Formula & Symmetry & Method & Largest atomic moment [μB] & Magnetisation [T] & Lead of parallel spins over the best other order [meV per magnetic atom] \\
\hline
AgCuNiSnO4 & P2/m & DFT-r2SCAN & 1.63 & 0.00 & -7 \\
triclinic SrZnCo(PO$_4$)$_2$ & P$\bar{1}$, triclinic & r2SCAN+U & 2.60 & 0.00 & -1 \\